According to r2SCAN, the Σ61 (954)[-111] symmetric tilt grain boundary in bcc W (remark: not checked against measurements) has a reversible work of separation into plain, relaxed crystal faces of 5.67 J m-2 and a single-crystal cleavage work parallel to the boundary planes of 7.61 J m-2.